diamond cubic Si, Au_{Si}-Se_{Si} associate, charge +2, spin 1/2, about Cs symmetry, nucleus: Si with 4 Si at 2.35 to 2.36 Å, 3.76 Å from the atom with the most spin, mean of 2 alike by HSE06 hybrid DFT (remark: the isotropic part lacks core polarization) -> isotropic HFCC of ²⁹Si -16.3 MHz, b(²⁹Si) (A∥ = a + 2b) -4.83 MHz
4H-SiC in P63mc, Nb on Si's site, 4H polytype, charge 0, spin 1/2, on the quasi-cubic site of Si, about C1 symmetry, nucleus: Si with 4 C at 1.86 to 1.90 Å, 3.22 Å from the atom with the most spin by DD-PBE0 on HSE06 geometries (remark: not fully relaxed; the isotropic part lacks core polarization) -> isotropic HFCC of ²⁹Si -37.2 MHz, b(²⁹Si) (A∥ = a + 2b) -1.59 MHz